Simulation summary

Q: What does HSE06 + one-dimensional multiphonon theory give for substitutional C on the O site in cassiterite (SnO2) (net spin 0 μB at charge +4 and 1 μB at charge +3, in a metastable form at charge +4 and +3) (remark: it has rearranged away from the named sites; one charge is never the lowest (negative U); the same atoms are lower as another defect; from an extrapolated curve; such values missed their lab check badly, and real capture can be far faster)?
A: The σ_n (direct multiphonon, 300 K, q = +4) is 6.3e-14 cm², the σ_n (direct multiphonon, 150 K, q = +4) is 1.2e-13 cm², the σ_n (direct multiphonon, 450 K, q = +4) is 4.3e-14 cm², the electron capture coefficient C_n at room temperature by direct multiphonon capture, initial charge state +4 is 1.5e-06 cm³/s and the apparent activation energy for thermally activated electron capture, from σ_n(T) near 300 K, capture at charge +4 is -0.02 eV.

Q: What does HISS + one-dimensional multiphonon theory with HSE06 coupling give for Te on O's site in bixbyite In2O3 (Ia-3) (net spin 1 μB at charge +5 and 0 μB at charge +4) (remark: one charge is never the lowest (negative U); it has rearranged away from the named sites; an unsure charge correction; from an extrapolated curve; other routes probably dominate; depends on where the coupling is taken; such values missed their lab check badly, and real capture can be far faster)?
A: The σ_n (direct multiphonon, 300 K, q = +5) is 7.3e-20 cm².

Q: What does DD-r²SCAN + one-dimensional multiphonon theory with HSE06 coupling give for the B–As complex (B(Ga)–As(N)) in wurtzite GaN (P63mc) (net spin 0 μB at charge +2 and 1 μB at charge +1) (remark: one vibration describes it poorly; such values missed their lab check badly, and real capture can be far faster)?
A: The hole capture cross-section σ_p at room temperature via direct multiphonon emission, defect charge q = +1 before capture is 8.3e-16 cm².

Task: estimate the HISS + one-dimensional multiphonon theory with HSE06 coupling result for the F–Pt complex (F(i)–Pt(Si)) in Si-I (net spin 0 μB at charge +1 and 1 μB at charge 0, in a metastable form at charge +1) (remark: from an extrapolated curve; other routes probably dominate; such values missed their lab check badly, and real capture can be far faster).
Answer: σ_n (direct multiphonon, 300 K, q = +1) 1.4e-22 cm² and hole capture cross-section σ_p at room temperature via direct multiphonon emission, defect charge q = 0 before capture 5.4e-22 cm²